According to PBEsol, a film, in (100) orientation, of ScNiSn (roughly 10 Å in thickness, outermost Sn sites occupied by Si) has a mean nearest-neighbour distance of 2.512 Å, a thickness t measured between outermost atomic centres of 8.569 Å and a nearest-neighbour separation between a substitutional atom and the host film of 2.290 Å.
At the r²SCAN level, a TiAu$_2$Zn$_2$(010) slab (Cmcm) (8.6 Å thin film) shows a mean nearest-neighbour distance of 2.689 Å, a separation of the film's two opposite outermost atomic planes of 7.052 Å and a shortest interatomic distance of 2.662 Å.
According to r²SCAN, a Ru$_5$Ir(10$\bar{1}$0) slab (P$\bar{6}$2m) (12.1 Å thin film) has a mean nearest-neighbour distance of 2.606 Å, a separation of the film's two opposite outermost atomic planes of 10.63 Å and a shortest interatomic distance of 2.582 Å.
At the HSE06 level, the (11-20) surface of Al4PAs3 (P3m1) (9.9 Å film) shows a mean nearest-neighbour distance of 2.396 Å, a separation of the film's two opposite outermost atomic planes of 8.422 Å and a shortest interatomic distance of 2.293 Å.
At the PBEsol level, a film, in (010) orientation, of Sc$_3$In$_2$Se$_6$ (roughly 12 angstroms thick, using the ordered phase's crystallographic axes, outermost indium atoms replaced by bismuth) shows a mean nearest-neighbour distance of 2.655 Å, a thickness t measured between outermost atomic centres of 9.840 Å and a nearest-neighbour separation between a substitutional atom and the host film of 2.816 Å.
According to PBEsol, a (100) film of Sr6MgAg (about 9 Å thick ({110} on the underlying tetragonal axes), with Cd for the outermost Mg) has a mean nearest-neighbour distance of 3.525 Å, a thickness t measured between outermost atomic centres of 5.875 Å and a nearest-neighbour separation between a substitutional atom and the host film of 3.326 Å.
At the r²SCAN level, a Hf$_3$Si$_2$(100) slab (P4/mbm) (10.5 Å thin film) shows a mean nearest-neighbour distance of 2.607 Å, a separation of the film's two opposite outermost atomic planes of 9.157 Å and a shortest interatomic distance of 2.407 Å.
According to HSE06, a (11$\bar{2}$0)-oriented surface of ZnSe (zinc(II) selenide) (R3m) (9.9 Å thin film) has a mean nearest-neighbour distance of 2.419 Å, a separation of the film's two opposite outermost atomic planes of 8.376 Å and a shortest interatomic distance of 2.376 Å.